- clean GaAs(110), surface As atom (bonded to 3 Ga, and to F of the adsorbate; 0.4 Å below the adsorbate-free surface's top heavy atom) beside reacted F2 (split into F (on As) and F (on Ga)), θ = 0.74 nm⁻²: HSE06 ΔSCF on r²SCAN+rVV10 geometries (remark: its lab check passed, but had no case like this; other products may be lower) As 3d5/2 core-level shift with respect to the substrate line 1.41 eV
- pristine (001) facet of m-HfO₂, As atom (bonded to 3 H, and to Hf of the surface) of intact adsorbed AsH3, θ = 0.95 nm⁻²: PBEsol ΔSCF on r²SCAN+rVV10 geometries (remark: not checked against measurements; the surface is metastable, as it has a lower form) As 3d5/2 CLS relative to As coordinated to 3 H in an isolated AsH₃ molecule -0.25 eV